Calculated properties

When a threefold-coordinated N with a dangling bond (bonded to three Ga) near Si<sub>3</sub>N<sub>4</sub>/Al<sub>0.25</sub>Ga<sub>0.75</sub>N interfaces on polar Al<sub>0.25</sub>Ga<sub>0.75</sub>N faces (N-face Al<sub>0.25</sub>Ga<sub>0.75</sub>N(000-1)/Si<sub>3</sub>N<sub>4</sub>, interface no. 2, 1.0 Å on the Al<sub>0.25</sub>Ga<sub>0.75</sub>N side) is calculated with HISS (remark: one site in one model; shallow levels aren't counted), the lowest-energy charge state with the Fermi level at the Al<sub>0.25</sub>Ga<sub>0.75</sub>N valence band edge is 0.00 e and the stable charge q at the Al<sub>0.25</sub>Ga<sub>0.75</sub>N conduction-band edge Fermi level position is -1 e.